First-principles data

Calculations on V_O with added N near the a-HfO₂/a-InGaZn₄O₇ interface (6.7 Å deep in a-InGaZn₄O₇, measured from interface 1) with hybrid DFT (HSE06) (remark: one site in one model; a lower structure may be missing; includes a wider rearrangement of the stack; not checked against measurements) yield an energy change on passivation, atoms exchanged with N₂ molecules, Fermi level at midgap of amorphous InGaZn₄O₇ (negative if exothermic) of 3.46 eV and a ΔE of the reaction defect + NH₃ → passivated defect + 3/2 H₂ at EF = midgap of amorphous InGaZn₄O₇ (ΔE < 0 exothermic) of 4.57 eV.
Calculations on V_O with added N near the a-Al₂O₃/a-InGaZnO₄ interface (5.1 Å deep in a-Al₂O₃, measured from interface 2) with HISS (remark: one site in one model; includes a wider rearrangement of the stack; a lower structure may be missing; an unsure charge correction; not checked against measurements) yield an energy change on passivation, atoms exchanged with N₂ molecules, Fermi level at midgap of amorphous InGaZnO₄ (negative if exothermic) of 2.25 eV and a ΔE of the reaction defect + NH₃ → passivated defect + 3/2 H₂ at EF = midgap of amorphous InGaZnO₄ (ΔE < 0 exothermic) of 3.48 eV.